Calculated properties

| Formula | Space group | System | observed | Method | Remark | Result |
|---|---|---|---|---|---|---|
| chalcopyrite GaCuSe$_{2}$ | I-42d | - | a = 5.6 Å (chalcopyrite, X-ray diffraction), density = 5.56 g/cm³ (chalcopyrite) | DFT (PBEsol) | - | unit-cell parameter a 5.590 Å; c 11.12 Å; density ρ 5.568 g/cm^3; mean nearest-neighbour (NN) spacing 2.402 Å; shortest interatomic distance 2.388 Å |
| AlInPAs | Pm | (010) facet, film 14.3 angstroms in thickness | - | DFT (PBE) | - | ionization potential 5.12 eV |
| VTa$_{2}$N$_{3}$ | P-62m | (10-11) facet, film 7.2 angstroms in thickness | - | DFT (PBE) | doubtful: it includes the strain energy of another functional's geometry | γ$_{surf}$ 2.40 J/m^2 |
| Sn$_{2}$CGe | P3m1 | (11-20) facet, film 5.9 angstroms in thickness | - | DFT (PBE) | - | γ$_{surf}$ 0.31 J/m^2 |